DFT results

Ir(111) with one fcc-bound O atom per four top-layer Ir atoms (2×2 periodicity), surface Ir atom (bonded to O and 9 Ir, and to O of the adsorbate; 1.1 Å below the adsorbate-free surface's top heavy atom; one of 2 alike) beside intact adsorbed O2, coverage 0.98 per nm² / r²SCAN+rVV10 / interatomic distance between bonded Ir and O atoms 2.04 Å / shortest Ir-Ir bond distance 2.59 Å / maximum bond distance r_max(Ir–Ir) 2.91 Å / Ir(surface)-O(adsorbate) bond distance 2.14 Å